Formula & Case & Theory & Remark & pre-modification mean ICOHP of the back bonds to Al that survive, at surface Ni that becomes bonded to 1 added S [eV] & ICOHP_avg,after of retained Ni–Al back bonds for surface Ni coordinated by 1 added S [eV] \\
\hline
clean NiAl(110) surface after uptake of 13.0 S atoms/nm² & 0.92 nm² cell & r2SCAN+rVV10 & a rebuilt layer, which a real surface needn't reach; from a provisional projection; r2SCAN+rVV10's magnetism here may be an artefact & -1.33 & -1.31 \\